First-principles data

## Zn2GeSiN4 in Pc
PET-MAD-S 1.6+D3(BJ) (machine-learned potential) results
average volume per atom: 10.7 Å³/atom

## NaLuS2 in R-3m, Bi_S defect, 1 in 14
r2SCAN results
net spin magnetisation per cell: 1 μB
highest spin magnetic moment among all atomic sites: 0.326 μB